Computed values

crystal, space group, functional, remark, result
Sc2Al, P63/mmc, rVV10, doubtful: it includes the strain energy of another functional's geometry, heat of formation -0.34 eV/atom
orthorhombic Co1 Rh2 W1, "Ama2, orthorhombic", HISS, -, density of electronic states g(E) within roughly 0.4 eV on either side of the Fermi level 0.398 states/eV per atom; electron spin polarization in an energy window around EF 14.33 %; maximum site-projected spin moment 2.089 Bohr magnetons